Task: estimate the r²SCAN result for a (0001)-oriented RbCu<sub>3</sub>O<sub>2</sub> surface (P-3m1) (remark: may be polar).
Answer: surface energy per unit area 0.64 J/m^2

Q: What does r²SCAN give for a (130)-oriented Zr<sub>3</sub>CdO surface (Cmcm)?
A: The surface energy per unit area is 1.57 J/m^2.

Task: estimate the GGA-PBEsol result for the (310) surface of Sc3SnC (Pm-3m).
Answer: surface energy per unit area 1.80 J/m^2

Q: What does r2SCAN+rVV10 give for the (013) surface of LiNdBi (Pnma)?
A: The surface energy per unit area is 0.90 J/m^2.

Task: estimate the r²SCAN result for the (110) surface of Ag2CdSiS4 (Pmn21).
Answer: surface energy per unit area 0.28 J/m^2

Q: What does r²SCAN give for a (121)-oriented CaRh<sub>3</sub>Si<sub>2</sub> surface (Imma)?
A: The surface energy per unit area is 1.81 J/m^2.

Q: What does r²SCAN give for a (001)-oriented TbAl<sub>4</sub> surface (Imma)?
A: The surface energy per unit area is 1.26 J/m^2.

Q: What does r²SCAN give for a (111)-oriented Na<sub>8</sub>Tl<sub>7</sub>Ni<sub>8</sub>GeF<sub>48</sub> surface (C2) (remark: may be polar)?
A: The surface energy per unit area is 0.46 J/m^2.